[r2SCAN] BaSrCdPBi (100) [Cmc2_1, no. 36], d_slab = 6.9 Å: specific surface energy = 0.68 J m⁻²
[AM05] TaCrAlC (10-10) [P6_3mc, no. 186], d_slab = 12.9 Å (remark: doubtful: it includes the strain energy of another functional's geometry): specific surface energy = 3.35 J m⁻²
[r2SCAN] CaIr2O6 (11-20) [P-31m, no. 162], d_slab = 10.5 Å: specific surface energy = 1.33 J m⁻²
[HSE06] Pd7Al3 (110) [C2/m, no. 12], d_slab = 11.6 Å (remark: doubtful: it includes the strain energy of another functional's geometry): specific surface energy = 1.65 J m⁻²
[PET-MAD-S 1.6 (machine-learned potential)] CsZnBr3 (001) [C2/m, no. 12], d_slab = 17.4 Å: specific surface energy = 0.08 J m⁻²
[PET-OMAD-S (machine-learned potential)] CaHOF (100) [Pmn2_1, no. 31], d_slab = 8.8 Å: specific surface energy = 0.82 J m⁻²
[r2SCAN] Au8CuIn2 (001) [Immm, no. 71], d_slab = 17.7 Å: specific surface energy = 0.85 J m⁻²
[LDA] Sc2SbTe (110) [P4/mmm, no. 123], d_slab = 11.6 Å (remark: doubtful: it includes the strain energy of another functional's geometry): specific surface energy = 0.62 J m⁻²
[PBEsol] Ti8Ir2Ga [C2/m], (110) surface, 12.3 Å film: specific surface energy = 2.19 J m⁻²
[r2SCAN] Mg2NiO3 [P-3m1], (11-20) surface, 7.5 Å film: specific surface energy = 2.40 J m⁻²
[LDA] CaIrB (110) [C2/m, no. 12], d_slab = 10.9 Å (remark: doubtful: it includes the strain energy of another functional's geometry): specific surface energy = 1.51 J m⁻²
[MACE-MPA-0 (machine-learned potential)] Ga5P2AsSb2 (010) [Imm2, no. 44], d_slab = 8.1 Å: specific surface energy = 0.49 J m⁻²